Simulation summary

According to SevenNet-l3i5 (machine-learned potential), CuRu3 [R-3m] has a formation energy of 0.17 eV/atom. At the PBE+U level, Ba3SrNi4F16 [Cm] shows a formation energy of -3.28 eV/atom. According to DFT (LDA), Pb2BiPS6 [C2/m] (remark: doubtful: it includes the strain energy of another functional's geometry) has a formation energy of -0.25 eV/atom. According to PET-OMat-S (machine-learned potential), PtIr₃Sn₄ [#146] has a formation energy of -0.15 eV/atom. According to PBE+D3(BJ), GeSiP₂ [#156] has a formation energy of -0.05 eV/atom. At the DFT-PBEsol level, L10 NiCu shows a formation energy of 0.05 eV/atom. At the PBE+U level, BaTb₂Co₂O₇ [#12] shows a formation energy of -2.71 eV/atom. At the DFT (r2SCAN) level, Ge₃Si [#12] (remark: doubtful: it includes the strain energy of another functional's geometry) shows a formation energy of 0.02 eV/atom. According to DFT-PBEsol, RuNb3O8 [Immm] has a formation energy of -2.36 eV/atom. According to MACE-MPA-0 (machine-learned potential), Fe₃Pt₂Ni₃ [#99] has a formation energy of -0.13 eV/atom. According to r2SCAN+D3(BJ)+SOC, Ti2SSe3 [P3m1] (remark: doubtful: it includes the strain energy of another functional's geometry) has a formation energy of -1.36 eV/atom. At the DFT-PBE level, PdCoOS [#160] shows a formation energy of -0.50 eV/atom. At the WC level, HfZr₃C₂N₂ [#8] (remark: doubtful: it includes the strain energy of another functional's geometry) shows a formation energy of -1.49 eV/atom. According to PBE+D3(BJ), CaZnO₂ [#115] (remark: doubtful: it includes the strain energy of another functional's geometry) has a formation energy of -2.12 eV/atom. As measured, GaAs (F-43m) has a formation enthalpy of -17 kcal/mol (298 K). According to revPBE+D3(BJ), GaAs [#194] has a formation energy of -0.03 eV/atom. At the DFT (r2SCAN) level, AuAgTe₄ [#13] shows a formation energy of -0.09 eV/atom. At the DFT-PBE level, Co10As4P [R-3m] shows a formation energy of -0.22 eV/atom. According to DFT (r2SCAN), BaPbTi₂O₆ [#8] has a formation energy of -3.01 eV/atom. According to PET-OMAD-S (machine-learned potential), Ge₂SbAlTe₅ [#156] (remark: doubtful: it includes the strain energy of another functional's geometry) has a formation energy of -0.17 eV/atom. According to DFT-PBEsol, Au₄InGe [#146] has a formation energy of -0.01 eV/atom. At the DFT-PBE level, Co2Pt2GeSi3 [Pm] (remark: doubtful: it includes the strain energy of another functional's geometry) shows a formation energy of -0.54 eV/atom. At the SevenNet-l3i5 (machine-learned potential) level, BIBO (BiB₃O₆) (remark: doubtful: it relaxed to a cell whose proportions differ from the given one's by over 8%) shows a formation energy of -2.16 eV/atom. According to MACE-MPA-0+D3(BJ) (machine-learned potential), InAlO₃ [#12] has a formation energy of -2.48 eV/atom. At the DFT-PBE level, Dy6Mn23Ge [Fm-3m] shows a formation energy of 0.05 eV/atom.